Calculated properties

r2SCAN gives ErIrSn (space group P6̄2m) a Bader partial charge averaged over Er sites of 1.63 e, a Bader partial charge averaged over Ir sites of -1.76 e and a Bader partial charge averaged over Sn sites of 0.13 e.
r2SCAN predicts that Ca13Y6F43 (space group R3) has a Bader partial charge averaged over Ca sites of 1.71 e, a Bader partial charge averaged over Y sites of 2.32 e and a Bader partial charge averaged over F sites of -0.84 e.
r2SCAN gives Pd6Pt2Al (space group C2/m) a Bader partial charge averaged over Pd sites of -0.27 e, a Bader partial charge averaged over Pt sites of -0.17 e and a Bader partial charge averaged over Al sites of 1.98 e.
r²SCAN+rVV10 gives Tl₂AgGeCl₅ (space group Cmc2₁) a Bader partial charge averaged over Tl sites of 0.75 e, a Bader partial charge averaged over Ag sites of 0.56 e, a Bader partial charge averaged over Ge sites of 1.16 e and a Bader partial charge averaged over Cl sites of -0.65 e.
r2SCAN predicts that NaLaTe2O6 (space group C2/c) has a Bader partial charge averaged over Na sites of 0.88 e, a Bader partial charge averaged over La sites of 2.25 e, a Bader partial charge averaged over Te sites of 2.33 e and a Bader partial charge averaged over O sites of -1.30 e.
r2SCAN gives LiAuSb (space group F-43m) a Bader partial charge averaged over Li sites of 0.87 e, a Bader partial charge averaged over Au sites of -0.70 e and a Bader partial charge averaged over Sb sites of -0.18 e.
r²SCAN+rVV10 gives Tl2CuCdCl5 (space group Cmc21) a Bader partial charge averaged over Tl sites of 0.75 e, a Bader partial charge averaged over Cu sites of 0.63 e, a Bader partial charge averaged over Cd sites of 1.22 e and a Bader partial charge averaged over Cl sites of -0.67 e.
r2SCAN predicts that Sc₆Zn₅ (space group Immm) has a Bader partial charge averaged over Sc sites of 1.39 e and a Bader partial charge averaged over Zn sites of -1.66 e.
r2SCAN gives YMgScS₄ (space group Imma) a Bader partial charge averaged over Y sites of 2.04 e, a Bader partial charge averaged over Mg sites of 1.69 e, a Bader partial charge averaged over Sc sites of 1.91 e and a Bader partial charge averaged over S sites of -1.41 e.
r2SCAN predicts that Mn₄FeCo₁₀Si₅ (space group R3̄m) has a Bader partial charge averaged over Mn sites of 0.62 e, a Bader partial charge averaged over Fe sites of 0.47 e, a Bader partial charge averaged over Co sites of -0.36 e and a Bader partial charge averaged over Si sites of 0.13 e.
r2SCAN predicts that Ti₄InC₂Se (space group P6̄m2) has a Bader partial charge averaged over Ti sites of 1.55 e, a Bader partial charge averaged over In sites of -0.82 e, a Bader partial charge averaged over C sites of -2.10 e and a Bader partial charge averaged over Se sites of -1.16 e.
r²SCAN+U+rVV10 predicts that Cr3SBr4Cl3 (space group P3m1) has a Bader partial charge averaged over Cr sites of 1.51 e, a Bader partial charge averaged over S sites of -0.78 e, a Bader partial charge averaged over Br sites of -0.49 e and a Bader partial charge averaged over Cl sites of -0.60 e.
r2SCAN predicts that Pt₂RhIn (space group I4/mmm) has a Bader partial charge averaged over Pt sites of -0.50 e, a Bader partial charge averaged over Rh sites of -0.03 e and a Bader partial charge averaged over In sites of 1.02 e.
r2SCAN predicts that WCoPt (space group Imm2) has a Bader partial charge averaged over W sites of 0.88 e, a Bader partial charge averaged over Co sites of 0.01 e and a Bader partial charge averaged over Pt sites of -0.90 e.
r2SCAN gives VCr₃Mn₄ (space group Pmmm) a Bader partial charge averaged over V sites of 0.55 e, a Bader partial charge averaged over Cr sites of 0.14 e and a Bader partial charge averaged over Mn sites of -0.24 e.
r²SCAN+rVV10 predicts that CsCuIBr6 (space group P1) has a Bader partial charge averaged over Cs sites of 0.86 e, a Bader partial charge averaged over Cu sites of 0.79 e, a Bader partial charge averaged over I sites of 0.76 e and a Bader partial charge averaged over Br sites of -0.40 e.
r²SCAN+rVV10 gives BaPtAuSb2 (space group P21/m) a Bader partial charge averaged over Ba sites of 1.32 e, a Bader partial charge averaged over Pt sites of -0.89 e, a Bader partial charge averaged over Au sites of -0.82 e and a Bader partial charge averaged over Sb sites of 0.19 e.
r2SCAN predicts that TiNbMoIr (space group F4̄3m) has a Bader partial charge averaged over Ti sites of 1.41 e, a Bader partial charge averaged over Nb sites of 1.09 e, a Bader partial charge averaged over Mo sites of -0.42 e and a Bader partial charge averaged over Ir sites of -2.08 e.
r2SCAN predicts that Sc₅Co₄Zn (space group P4/mmm) has a Bader partial charge averaged over Sc sites of 1.43 e, a Bader partial charge averaged over Co sites of -1.49 e and a Bader partial charge averaged over Zn sites of -1.18 e.
r2SCAN gives Pd₂AsTe (space group P2₁/c) a Bader partial charge averaged over Pd sites of -0.09 e, a Bader partial charge averaged over As sites of 0.09 e and a Bader partial charge averaged over Te sites of 0.09 e.
r2SCAN gives Pd₈InSb₂ (space group C2/m) a Bader partial charge averaged over Pd sites of -0.25 e, a Bader partial charge averaged over In sites of 0.79 e and a Bader partial charge averaged over Sb sites of 0.62 e.
r²SCAN+rVV10 gives AuSb (space group Cmcm) a Bader partial charge averaged over Au sites of -0.53 e and a Bader partial charge averaged over Sb sites of 0.53 e.
r2SCAN predicts that K2Rh2GeO6 (space group C2/m) has a Bader partial charge averaged over K sites of 0.85 e, a Bader partial charge averaged over Rh sites of 1.32 e, a Bader partial charge averaged over Ge sites of 2.38 e and a Bader partial charge averaged over O sites of -1.12 e.
r2SCAN gives Y₂AgAl (space group Fm3̄m) a Bader partial charge averaged over Y sites of 1.53 e, a Bader partial charge averaged over Ag sites of -1.39 e and a Bader partial charge averaged over Al sites of -1.66 e.